{"formula": "the reaction CH3CHCHCH2* → CH2CHCHCH2* + H* on Ru(0001)", "xc": "r²SCAN+rVV10//rev-vdW-DF2", "remark": "not checked against measurements", "reaction energy relative to isolated adsorbed species, without coadsorbate interactions [eV]": -0.55}
{"formula": "BH3 + I → BH2 + HI reaction with all species adsorbed on Mo(111)", "xc": "RPBE//rev-vdW-DF2", "remark": "not checked against measurements", "reaction energy relative to isolated adsorbed species, without coadsorbate interactions [eV]": 2.18}